First-principles data

formula, space group, functional, remark, mixing energy relative to Ti and Ta in the P6/mmm structure [meV atom⁻¹]
Ta5Ti, "P-6m2, no. 187", EAM (force field), doubtful: the cell and its end members may not have kept one structure, 46.96